| Formula | Symmetry | System | Theory | Remark | Formation energy [eV per atom] |
|---|---|---|---|---|---|
| Mg2La2Sb2P | I4/mmm, tetragonal | - | r2SCAN-L | doubtful: it includes the strain energy of another functional's geometry | -1.0 |
| silver copper fluoride (AgCuF6) | P312, trigonal | - | PBEsol | - | -1.2 |
| AgAu2PSe4 | I-42m, tetragonal | - | HSE06 | - | 0.0 |
| YTi2Co3 | P4/mmm | - | MACE-MPA-0 (machine-learned potential) | - | -0.3 |
| LaB4C4 | P-6m2, hexagonal | - | N12 | - | -0.1 |
| C18H12F4 | P-1, triclinic | - | TM | doubtful: it includes the strain energy of another functional's geometry | -0.2 |
| ScSH | P-6m2, hexagonal | - | PET-OMAD-S (machine-learned potential) | - | -1.5 |
| Co2AgCu3Al2 intermetallic | R3m, rhombohedral | - | r²SCAN | - | -0.1 |
| HfAg | P4/nmm | - | PBEsol | - | -0.2 |
| ordered Ta0.5Nb0.5C | P-3m1, trigonal | - | r²SCAN | - | -0.6 |
| vanadium tungsten oxide (V2WO8) | P1, triclinic | P1 order with 75% unlike pairs | r²SCAN | - | -2.4 |
| CoAlSi | Pnma | - | r²SCAN | - | -0.4 |
| Co3CuNi2 intermetallic | P3m1, trigonal | - | N12 | doubtful: it includes the strain energy of another functional's geometry | 0.0 |
| Ga3Al2SbN3As3 | P31m | - | r²SCAN | - | -0.1 |
| CaZrPb2O6 | P4mm | - | PBEsol | - | -2.1 |
| AlMnPd6 intermetallic | P4/mmm, tetragonal | - | LDA | doubtful: it includes the strain energy of another functional's geometry | -0.4 |
| Cu2TiSeTe2 | Cmc21, orthorhombic | - | BEEF-vdW | doubtful: it includes the strain energy of another functional's geometry | -0.4 |
| PtCuGaIn intermetallic | F-43m, cubic | - | RPA@r2SCAN | - | -0.3 |
| MgPdNiIn | F-43m | - | r²SCAN | - | -0.4 |
| Mg2ZnCdSeTe3 | Pm, monoclinic | - | HSE06 | - | -0.9 |
| C6H2Ga2Cl2O4 | P-1 | - | r²SCAN | doubtful: it includes the strain energy of another functional's geometry | -0.7 |
| Y2InGaAl3N7 | Cm, monoclinic | - | PET-OMat-S+D3(BJ) (machine-learned potential) | - | -1.1 |
| potassium cobalt bromide (KCoBr3) | P63/mmc, hexagonal | spins ferromagnetic | PBEsol | - | -1.0 |
| Nb4Ir3Rh | Pmmm | - | r2SCAN+rVV10 | - | -0.6 |